α-quartz SiO2 [P3221], C on Si's site next to Ga on Si's site, charge 0, spin 1/2, about C1 symmetry, nucleus: O with 2 Si at 1.60 to 1.62 Å, 2.58 Å from the atom with the most spin / r2SCAN on HSE06 geometries / e²qQ/h for ¹⁷O: -4.89 MHz / Voronoi atomic spin population ρ: 0.060 electrons
Si-N bond breaking by HF(aq) in SiCN modeled as a Si(CH₃)(OH)₂-NHSiH₃ cluster, 1 M etchant, 3 more waters treated explicitly, associative channel / ωB97M-V/SMD//B3LYP-D4 (remark: this method missed its lab check) / complexation free energy at 25 °C (reactant complex minus separated reactants): 31.1 kJ/mol / G_rel of the 1st TS (forming Si–F bond, 25 °C, zero at separated reactants): 49.1 kJ/mol / Gibbs free energy of the intermediate (adduct) relative to the separated reactants at 25 °C: -3.3 kJ/mol / Gibbs free energy of TS2 (Si–N bond cleavage) relative to the separated reactants at 25 °C: 3.0 kJ/mol / relative Gibbs energy of the post-reaction complex (25 °C, separated reactants as zero): -33.0 kJ/mol
amorphous In-Ga-Zn oxide (In:Ga:Zn = 10:1:1), In atom (bonded to 5 O; 3.70 Å from the defect) at interstitial H (charge -1; as a hydroxyl; nearest metals Ga at 2.4 Å, In at 2.8 Å, In at 3.0 Å, In at 3.1 Å and In at 3.1 Å) / HSE06 on r2SCAN geometries (remark: such values missed their lab check, which had only other elements; a learned potential made the glass; metals trap two of the electrons, and in HSE06 such forms are almost never as stable as charge +1; includes a lasting rearrangement of the glass) / QCC C_Q for In-115: -170 MHz
hydroxylated monoclinic HfO2(-111), with 2.3 terminal OH and 2.3 bridging OH per nm², surface Hf atom (bonded to 6 O, and to Cl of the adsorbate; 1.9 Å below the adsorbate-free surface's top heavy atom; one of 2 alike) beside the adsorbed product of the step O-H* + Si2Cl6 → O-Si(SiCl3)Cl2* + HCl (SiCl3 = trichlorosilyl), coverage 0.76 per nm² / r2SCAN on r2SCAN+rVV10 geometries (remark: the product may have lower forms) / Hf Bader charge (ground state): 2.63 e
cleavage of hydrogen from surface-bound CH₃CC, with CH₂CC and H both staying adsorbed, on Al₃Ta(110) terminated by aluminum / r2SCAN+rVV10//rev-vdW-DF2 (remark: the same calculation in rev-vdW-DF2 missed its lab check) / Ea from the adsorbed reactant: 1.47 eV
titanium mononitride [Fm-3m], vacancy-mediated Cu diffusion, replacing nitrogen, with a nitrogen-site vacancy as its partner / r2SCAN (remark: this method missed its lab check) / diffusion activation energy at constant vacancy concentration: 2.87 eV
vapor-phase SiCl₂ insertion into a bond of AlCl₃ producing Al(SiCl₃)Cl₂ / ωB97X-D3(BJ) / ΔS_rxn at 298 K and 1 bar: -158.5 J/(mol K) / reaction zero-point energy change ΔE_ZPE: 5.5 kJ/mol
a-InGaZnO₄ obtained at a quenching rate of 3 K ps⁻¹, In atom (neighbours O at 2.00, 2.01, 2.20, 2.21 and 2.39 Å; nearest metal Zn at 3.08 Å; 3.88 Å from the defect) at an O vacancy (charge +2; the missing O was bonded to 2 Ga and 1 Zn; nearest metals Ga at 1.9 Å, Ga at 2.0 Å, Zn at 2.7 Å, Zn at 2.8 Å and Zn at 3.2 Å) / r2SCAN ΔSCF (remark: not checked against measurements; a learned potential made the glass; without the cell's charged background, about 0.2 eV higher per unit of positive charge) / In 3d core-level shift (CLS) from the mean In binding energy in the pristine film: 0.25 eV
rutile germania, (V(Ge) + F(O)) complex, charge -2, spin 1/2, about Cs symmetry, nucleus: Ge with 6 O at 1.77 to 1.95 Å, 3.36 Å from the atom with the most spin, mean of 2 alike / HSE06 / nuclear quadrupole coupling constant CQ of ⁷³Ge: 47.1 MHz / asymmetry parameter η: 0.47 / Voronoi atomic spin population ρ: -0.001 electrons
hydroxylated monoclinic ZrO₂(-111) with 4.5 bridging OH nm⁻², reaction O-H* + MoO2Cl2 → O-MoOCl2(OH)*, 1.33 nm² periodic slab model / rev-vdW-DF2//r2SCAN+rVV10 (remark: not checked against measurements) / reaction energy to the adsorbed products, relative to the separated reactants: -2.15 eV
B substituting for Si at the coincidence interface of Si-terminated CoSi2(111) with Ta-terminated WC-type TaN(0001), one solute atom per 0.86 nm², matched at 7:12 surface cells, rotated by 10.9°, TaN strained by -2.2% and -2.2% / PBEsol (remark: not checked against measurements; an idealized interface, with no sites tried inside the TaN) / min E_seg vs. substitutional solute in bulk CoSi₂ (E_seg < 0: segregation favored): -1.74 eV
amorphous Ga-Zn mixed oxide with a molar Ga-to-Zn ratio of 2:1, H atom (neighbours Ga at 1.73 Å (which has 3 O), Zn at 1.83 Å (3 O), Ga at 2.13 Å (4 O); nearest O at 2.46 and 2.62 Å; H at 1.77 Å) at an O vacancy holding two H (charge +1; as two H on metals; the missing O was bonded to 2 Ga and 1 Zn; nearest metals Zn at 1.8 Å, Ga at 1.9 Å, Ga at 2.2 Å, Ga at 3.0 Å and Ga at 3.3 Å) / LAK on r2SCAN geometries (remark: a learned potential made the glass; the structure isn't a minimum in HSE06; this form is never the stable one in HSE06) / ¹H Fermi contact hyperfine coupling: 460 MHz / smallest-magnitude eigenvalue of the ¹H hyperfine matrix: 456 MHz / intermediate-magnitude principal value of the ¹H hyperfine tensor: 456 MHz / ¹H HFCC (largest-magnitude principal component): 469 MHz
an O vacancy near the interface of SiO2 on Si0.75Ge0.25(001) strained to Si, 4.5 Å into the amorphous SiO2 from interface 2, at a site bonded to 2 Si / HSE06 (remark: one site in one model; one charge is only metastable; not converged with the cell's size; this method missed its lab check; includes rebonding) / ΔQ between the relaxed geometries of charge states +2 and +1: 9.1 amu^½ Å
4H-SiC [P63mc], Mg on C's site, 4H polytype, quasi-cubic (k) C site, charge +2, 2 unpaired electrons, Mg relaxed off the site / HSE06 (remark: its small supercell probably lowers the symmetry; from a small supercell, whose images affect the defect strongly) / minimum principal value of the onsite force-constant tensor Φii of the magnesium atom: 6.4 eV/Å² / on-site IFC of Mg (intermediate axis): 6.4 eV/Å² / largest eigenvalue of the on-site force-constant matrix of Mg: 19.1 eV/Å²
amorphous Si₃N₄ with 4.3×10¹⁴ cm⁻² NH₂ and 4.3×10¹⁴ cm⁻² NH, reaction [C5HF6O2]* + MoO2Cl2 → Cl* + [C5HF6O2]MoO2Cl at a full inhibitor layer of hexafluoroacetylacetone (enol) (bound by Hhfac + NH2* → C5HO2F6* + NH3; 1.7 per nm²), less one molecule per cell,, 1.16 nm² surface unit cell, gas-phase pressure of 10 Pa / transition-state theory on optB88-vdW//r2SCAN+rVV10 (remark: not checked against measurements; its edge-sharing tetrahedra may be unusually reactive; one patch of a glass that a learned potential made; the slab has a lower form; with estimated vibrations) / lg(k/s⁻¹) for the reaction starting from the adsorbed state, 400 °C: -5.0
Cl_Ni at the Σ3 (112)[1-10] STGB in CsCl-type NiAl, on a Ni site at a distance of 1.3 Å from the grain boundary plane, 1 solute atom per 0.80 nm² of boundary / r2SCAN (remark: not checked against measurements) / segregation energy relative to a substitutional site in bulk NiAl (negative = favorable segregation): -0.62 eV
the reaction CH3CH2C* → CH3CHC* + H* on Si-terminated TiSi(210) (axes b < c < a) / rev-vdW-DF2 (remark: not checked against measurements) / ΔE of reaction with adsorbates at infinite separation: 0.25 eV
amorphous In-Ga-Zn oxide (In:Ga:Zn = 5:1:6), O atom (bonded to 1 Ga and 2 Zn at 1.82 to 1.95 Å), defect-free, quenched sample 3 / HSE06 on r2SCAN geometries (remark: such values missed their lab check; a learned potential made the glass) / ¹⁷O quadrupole coupling constant (C_Q): 3.65 MHz
amorphous multicomponent oxide with In, Ga and Zn cations in a mole ratio of 2:2:1, O atom (bonded to 1 In and 2 Ga; 3.42 Å from the defect) at interstitial H (charge -1; as H on metal; nearest metals In at 1.9 Å, In at 2.0 Å, In at 2.2 Å, Zn at 2.9 Å and Ga at 3.2 Å) / LAK on r2SCAN geometries (remark: such values missed their lab check; a learned potential made the glass; usually not the lowest form at this charge) / ¹⁷O quadrupole coupling constant (C_Q): 5.33 MHz
bare CoSi2(111), ending in a Si-Co-Si trilayer, surface Co atom (bonded to 7 Si, and to Cl and Mo of the adsorbate; 0.4 Å below the adsorbate-free surface's top heavy atom) beside reacted MoCl5 (split into Cl3Mo (on Co and Si), Cl (on Co and Si) and Cl (on Si)), coverage 0.91 per nm² / r2SCAN ΔSCF on r2SCAN+rVV10 geometries (remark: its lab check passed, but had no case like this; its calibration, in a metal, may not carry over; other products may be lower) / EB(Co 2p3/2) (EF = 0, calibrated to one experimental line): 778.40 eV
HfO₂-on-silicon system with (001) substrate orientation, O atom (bonded to 2 Hf at 1.92 to 1.97 Å with an angle of 154°; 5.1 Å into the amorphous HfO2 from the interface) in a stack / HSE06 ΔSCF (remark: atoms' shifts narrowly missed their lab check; one small model of the interface) / ΔBE(O 1s) vs. the amorphous HfO₂ interior mean: -1.05 eV
Al(N(CH₃)₂)3Cl(ads) on RuAl(100) (Al termination) / rev-vdW-DF2 / shortest bond from adsorbate Al to surface Al: 3.00 Å / shortest N–Al bond length between adsorbate and surface: 2.07 Å / longest aluminum-nitrogen bond length in the adsorbate: 1.99 Å / longest carbon-nitrogen bond length in the adsorbate: 1.49 Å / aluminum–chlorine bond length in the adsorbate: 2.20 Å
gas-phase dissociative electron attachment e⁻ + Ru(CO)2(CNMe) → Ru(CO)2 + CNMe⁻ (as loosely held pieces), CNMe: methyl isocyanide / CCSD(T)//ωB97X-D3(BJ) (remark: not checked against measurements) / minimum energy thermochemically required for the reaction at 0 K: 2.05 eV
Nb [Im-3m], Au on Nb's site at the coherent twin boundary on (112), after sliding sideways from the ideal structure / r2SCAN / Bader charge on Au at the site closest to the fault plane: -1.62 e / distance between gold and its closest atom, for Au on the site nearest the fault plane: 2.855 Å / Q_Bader(Au), far from the fault: -1.65 e / dNN(Au) far from the fault: 2.898 Å / relaxation volume Ω_rel in the bulk-like region distant from the fault: -2.1 Å^3